ωB97M-V//ωB97X-D3(BJ) predicts that the reactant complex of the gas-phase reaction HfCpCl3 + Si(OCH3)(OSiH3)3 → Hf(OSi(OSiH3)3)CpCl2 + CH3Cl (singlet; second reactant: a molecular model of a methoxy group; surface modeled: silica) (remark: not checked against measurements) has a relative enthalpy at 298 K (vs. separated reactants) of -75.4 kJ mol⁻¹.

ωB97M-V//ωB97X-D3(BJ) gives PF3⁻ formation from gaseous Rh(PF3)3 by electron-induced ion-pair dissociation, leaving Rh(PF3)2⁺ (remark: not checked against measurements) a thermochemical threshold at 0 K of 9.14 eV.

RPBE + defect scattering theory predicts that Nb on the Al site (NbAl) in niobium trialuminide [I4/mmm] (the 4d Al site, D022 structure) (remark: not checked against measurements; only the initial slope, as a whole at.% may add far less; may not be converged with the cell's size) has a direction-averaged residual resistivity per atomic percent in the dilute limit of 83.2 μΩ cm per at.%.

r2SCAN+rVV10 predicts that the reaction H* + Cl* → HCl(g) (recombinative desorption) at the two atoms of one dimer (Si-H and Ge-Cl) on otherwise H-passivated Si(001)-2×1 surface (2.36 nm² cell) (remark: this method missed its lab check on barriers; no saddle was found) has an Ea of 2.51 eV.

optB88-vdW//rev-vdW-DF2 predicts that the reaction AlHCl* → AlCl* + H* on Al/Ni-terminated NiAl(110) (remark: the same calculation in rev-vdW-DF2 missed its lab check) has an activation barrier relative to the adsorbed reactant of 0.08 eV.

LAK on r2SCAN geometries gives an O atom (bonded to 2 In, 1 Ga and 1 Zn; 3.23 Å from the defect) at an O vacancy (charge 0; the missing O was bonded to 1 Ga and 2 Zn; nearest metals Zn at 1.5 Å, Ga at 1.7 Å, Zn at 1.9 Å, Zn at 3.2 Å and Zn at 3.5 Å) in amorphous InGaZnO4 (cooled at 3 K/ps) (remark: such values missed their lab check; a learned potential made the glass) a ¹⁷O quadrupole coupling constant (C_Q) of 2.28 MHz.

RPBE gives Ir cluster with 3 atoms on Ag(111) (lowest form found, unreacted with the surface) (remark: the same calculation in r2SCAN+rVV10 missed its lab check) an energy gain per atom on clustering of isolated adatoms (positive if clustering is favorable) of 1.40 eV, a reaction energy for cluster(N) → cluster(N−1) + isolated adatom, all adsorbed of 2.17 eV, an excess energy per atom relative to the bulk metal of 2.53 eV and a cluster binding energy per atom with respect to atoms in vacuum (> 0 if bound) of 4.00 eV.

DFT-r2SCAN gives interstitial H in amorphous In-Zn oxide (In:Zn = 1:2) (charge -1, with H bonded to Zn at 1.57 Å, In at 1.91 Å, Zn at 2.12 Å, and 2.28 Å from the nearest O) (remark: a learned potential made the glass; this method's wavenumbers just missed their lab check) a wavenumber of the stiffest harmonic H mode of 1888 1/cm and a net atomic charge of H from Bader analysis of -0.42 e.

DD-r2SCAN gives a Ge-on-N substitution (GeN) in gallium nitride (net spin 2 μB at charge +1 and 1 μB at charge 0) (remark: such barriers missed their lab check, and real ones can be far lower) a Marcus activation energy for electron capture by the defect in charge state +1 of 1.17 eV and a Marcus activation energy for hole capture by the defect in charge state 0 of 0.44 eV.

HSE06 on r2SCAN+rVV10 geometries predicts that 2H-WSe2 (P63/mmc) substitutionally doped with niobium to 6.7×10²⁰ cm⁻³ (4.17% of the tungsten sites) (bulk layered crystal, periodic array of neutral dopants, at the undoped r2SCAN+rVV10 lattice, no spin-orbit coupling) (remark: not checked against measurements) has a band velocity at the Fermi surface normalized to the undoped band's (corrected for the dopant array's band folding) of 1, a band-unfolding weight on the Fermi surface of 87 %, a Nb character of the band at the Fermi surface of 6.5 % and a pre-doping band weight on the replaced atom at EF of 3.1 %.

LAK on r2SCAN geometries predicts that Si3Ge (P-4m2) with a substitutional As concentration of 1.9×10²⁰/cm³ (1.56% of Ge lattice sites) (ordered alloy, periodic array of neutral dopants, at the undoped r2SCAN lattice, no spin-orbit coupling) (remark: not checked against measurements) has a free-electron density normalized to the dopant density (n/N_dop) of 1.

RPBE on r2SCAN+rVV10 geometries gives an m-phase (P21/c) ZrO2(001) capacitor with Mo(110) top and bottom electrodes shorted together (8 cation planes thick, clamped to the polar phase's lattice, twofold axis a along the polar phase's long axis, bcc Mo strained to fit the film, abrupt single-domain model) (remark: the same calculation in HSE06 missed its lab check) an average electron Schottky barrier of the top and bottom interfaces of 0.80 eV and an EF − E_VBM (mean of both interfaces) of 2.96 eV.

r2SCAN + T-matrix and Boltzmann transport gives Br on Si's site in diamond cubic Si [Fd-3m] (charge +1, no free-carrier scattering) (remark: this method missed its lab check on dopants that give free carriers; rough, as its electronic state depends on the k-points) a κL at room temperature with 1 × 10¹⁷ defects/cm³ of 163 W/m-K, a κL at room temperature with 1 × 10¹⁸ defects/cm³ of 155 W/m-K, a κph (T = 300 K, n_def = 1 × 10¹⁹ cm⁻³) of 124 W/m-K and a lattice thermal conductivity (LTC) with 1 × 10^20 defects/cm^3 at room temperature of 62.5 W/m-K.

transition-state theory on HSE06-D3(BJ)//r2SCAN+rVV10 predicts that the reaction O-H* + Ru(chd)(CO)3 → O-Ru(CO)3(chd·H)* (Ru(chd)(CO)3 = tricarbonyl(1,3-cyclohexadiene)ruthenium) at a full inhibitor layer of bis(dimethylamino)dimethylsilane (bound by SiMe2(NMe2)2 + H* → SiC4H12N* + C2H7N; 0.7 per nm²) on SiOCH, modeled as methylated amorphous SiO2 with 2.8 Si-CH3 and 1.4 OH per nm² (1.45 nm² cell, gas at 10 Pa) (remark: not checked against measurements; from a constrained structure, not a true saddle; one patch of a glass that a learned potential made; the slab may have a lower form; with estimated vibrations) has a log10 of the forward rate constant from the adsorbed state (s⁻¹) at 250 °C of -22.3.

DFT-r2SCAN gives off-center H_Cu in AlCu [C2/m] (the 2a Cu site, cell with β = 125°) a relaxation volume V_rel calculated with a supercell of 240 lattice sites of -0.7 Å³, a nearest defect atom–Al distance of 1.68 angstrom, an off-center displacement of the H defect atom of 1.41 angstrom and a Q_Bader(H), defect atom of -0.86 e.

DFT-r2SCAN gives an In atom (neighbours O at 2.06, 2.10, 2.11, 2.12 and 2.29 Å; nearest metal Ga at 3.06 Å; 2.41 Å from the defect) at an O vacancy (charge +2; the missing O was bonded to 3 In and 1 Zn; nearest metals In at 2.4 Å, In at 2.5 Å, In at 2.6 Å, Zn at 2.8 Å and In at 3.5 Å) in amorphous In-Ga-Zn oxide (In:Ga:Zn = 3:1:2) (remark: not checked against measurements; a learned potential made the glass; without the cell's charged background, about 0.2 eV higher per unit of positive charge; with the core hole its sign may differ) an initial-state chemical shift of the In 1s binding energy from its mean in the defect-free film of -0.03 eV and an In 1s binding energy shift in the initial-state approximation, relative to the same atom without the defect of 0.52 eV.

HSE06 on r2SCAN geometries gives an O atom (bonded to 1 Ga and 3 Zn; 3.11 Å from the defect) at an O vacancy (charge 0; the missing O was bonded to 2 Ga and 1 Zn; nearest metals Ga at 1.4 Å, Zn at 1.8 Å, Ga at 2.1 Å, Ga at 3.3 Å and Zn at 3.3 Å) in amorphous Ga-Zn oxide (Ga:Zn = 1:1) (remark: such values missed their lab check; a learned potential made the glass) a ¹⁷O quadrupole coupling constant (C_Q) of -3.66 MHz.

DFT-r2SCAN gives an O atom (bonded to 2 In and 1 Ga at 1.85 to 2.14 Å) in amorphous In-Ga-Zn-O (In:Ga:Zn = 2:2:1) (defect-free, quenched sample 7) (remark: such values missed their lab check; a learned potential made the glass) a ¹⁷O quadrupole coupling constant (C_Q) of 6.24 MHz and a quadrupolar asymmetry parameter ηQ of 0.21.

ωB97X-D3(BJ) predicts that gaseous TeCl(OEt) (name: chloro(ethoxo)tellurium) has a zero-point vibrational energy (ZPVE) of 1.954 eV.

rev-vdW-DF2 predicts that the band of the scissor of NH2 bonded to Hf and Si (3 modes per cell) at the reacting site before the step N-HfCl3* + NH3 → N-HfCl2(NH2)* + HCl (earlier: HfCl4 binds at N-H and loses Cl as HCl) on β-Si3N4(0001) (NH2: 6.0 nm⁻², NH: 6.0 nm⁻²) (1.5 nm² cell) (remark: not checked against measurements) has an absolute IR intensity A per cell (E-field perpendicular to the surface) of 28 km/mol.

TASK on r2SCAN+rVV10 geometries predicts that a shorted capacitor of wurtzite Al0.67Sc0.33N (0001) between Ti-ended TiN(111) electrodes (10 cation planes thick, ordered alloy with zigzag chains of the rarer cation, rock-salt TiN strained to fit the film, abrupt single-domain model) (remark: the same calculation in r2SCAN+rVV10 missed its lab check; the electrode is strained by up to 5.6%; includes any change in the interface's bonding) has an electron barrier change ΔΦn upon polarization switching (away from the electrode minus toward it) of -1.18 eV.

DFT-r2SCAN predicts that an In atom (bonded to 6 O; 2.83 Å from the defect) at interstitial H (charge -1; as a hydroxyl; nearest metals Ga at 2.5 Å, In at 2.6 Å, Ga at 2.6 Å, In at 2.8 Å and Ga at 2.9 Å) in amorphous InGaO_x (In/Ga = 1/2) (remark: such values missed their lab check, which had only other elements; a learned potential made the glass; metals trap two of the electrons, and in HSE06 such forms are almost never as stable as charge +1; includes a lasting rearrangement of the glass) has a nuclear quadrupole interaction constant C_Q(¹¹⁵In) of 131 MHz and a quadrupolar asymmetry parameter ηQ of 0.77.

DFT-PBEsol predicts that the Hf vacancy on Al/Hf-terminated CrB-type HfAl(111) (ideal cut, lowest-energy termination) (remark: the same calculation in r2SCAN missed its lab check on pure metals' adatoms; its lowest form is Al vacancy plus Al on Hf's site; a lower path may exist) has an activation energy for migration across [10-1] of 1.83 eV, a total activation energy of diffusion (E_form + E_mig), direction perpendicular to [10-1], stoichiometric crystal at 300 °C of 2.60 eV and a migration energy perpendicular to [10-1] referenced to the lowest metastable state on the path of 1.64 eV.

a collision-limit estimate on CCSD(T)//PBE0-D3(BJ) gives the gas-phase reaction CH2I2 → CH2I + I (remark: not checked against measurements) an upper-limit estimate of log10(k∞ / s⁻¹) at T = 200 °C of -6.4, an upper-limit estimate of log10(k∞ / s⁻¹) at T = 300 °C of -2.3 and an upper-limit estimate of log10(k∞ / s⁻¹) at T = 400 °C of 0.5.